{"formula": "Ti3CoNi2Si3", "sg": "P3m1", "xc": "MACE-MPA-0 (machine-learned potential)", "modulus of rigidity (Hill average) [GPa]": 35.48, "Hill Young's modulus EH [GPa]": 97.60, "elastic stiffness coefficient c11 [GPa]": 174.1, "elastic stiffness coefficient c12 [GPa]": 97.06, "elastic stiffness coefficient c13 [GPa]": 113.8, "elastic stiffness coefficient c33 [GPa]": 178.9}
{"formula": "monoclinic La2Co2PbGe3Si2", "sg": "Cm, monoclinic", "xc": "r2SCAN", "density of states within about 0.4 eV of the Fermi energy [states/eV per atom]": 0.362, "relative energy vs. C2 ordering [meV atom⁻¹]": -1.075}
{"formula": "BeCd6Se7", "sg": "R3", "xc": "r2SCAN", "compression modulus [GPa]": 55}
{"formula": "MgPb2S2Se", "sg": "I4mm", "xc": "PET-OMAD-S (machine-learned potential)", "remark": "without LO-TO splitting", "maximum zone-center phonon frequency (no LO-TO splitting) [1/cm]": 306}
{"formula": "GeSb2Se2Te2", "sg": "R-3m", "case": "at 1 GPa", "xc": "TPSS", "density of states within about 0.2 eV of the Fermi energy [states/eV per atom]": 0.465}
{"formula": "monoclinic Ag2InSeS2", "sg": "Cc, monoclinic", "case": "+3% biaxial strain in the (001) plane", "xc": "WC", "remark": "doubtful: the average over energy may be far from the value at the Fermi level itself, and can even change the other way", "density of states within about 0.4 eV of the Fermi energy [states/eV per atom]": 0.494}
{"formula": "MgGaScSe2STe", "sg": "P1", "xc": "r2SCAN", "average electron effective mass [m0]": 0.63}
{"formula": "rhombohedral SrPdBr6", "sg": "R-3, rhombohedral", "xc": "r2SCAN", "elastic stiffness coefficient c33 [GPa]": 41.10, "elastic stiffness coefficient c44 [GPa]": 11.67, "transverse wave speed cT in a polycrystalline solid [km s⁻¹]": 1.393, "ΘD (elastic) [K]": 148.6}
{"formula": "tetragonal WIn2OF5", "sg": "I4mm, tetragonal", "xc": "PBEsol", "mean atomic volume [Å³ per atom]": 18.1}
{"formula": "Cr3Ni", "sg": "Pm-3n", "xc": "PBEsol+DMFT", "largest lasting magnetic moment of any d shell in the paramagnetic regime [μB]": 0.325, "largest equal-time local magnetic moment of any d shell [μB]": 2.014, "ratio of the quasiparticle effective mass to the band mass": 1.419}
{"formula": "AgAu3In4O8", "sg": "R-3m", "xc": "MACE-MPA-0 (machine-learned potential)", "heat of formation [eV per atom]": -1.14}
{"formula": "tetragonal AuLi4", "sg": "I4/m, tetragonal", "xc": "SevenNet-l3i5 (machine-learned potential)", "mean atomic volume [Å³ per atom]": 16.4}